Computed values

Cu (space group Fm$\bar{3}$m), Cu-site Re at the (111) ISF; r2SCAN (remark: this method missed its lab check); change in the fault energy per 1% of sites (estimated for a dilute random solution) 3.3 mJ/m²
Ru (space group P63/mmc), Hf on Ru's site at the I2 stacking fault on (0001); r2SCAN (remark: this method missed its lab check); change in the fault energy per 1% of sites (estimated for a dilute random solution) -28.3 mJ/m²